Simulation summary

(101) surface of α-cristobalite SiO<sub>2</sub> with 4.9 Q³ silanols/nm², band of the O-H stretch of OH bonded to Hf (the 3rd highest in wavenumber of 3 such; one mode per cell) at the reacting site before the step Hf-O-H* + Ti(OMe)4 → Hf-O-Ti(OMe)3* + MeOH (earlier: HfCl4 binds at O-H and loses Cl as HCl, then H2O replaces the grafted group's Cl with OH, releasing HCl (three times)), lateral cell size 1.6 nm² | GGA-PBEsol (remark: not checked against measurements) | per-cell infrared absorption intensity for light polarized normal to the surface 23 km/mol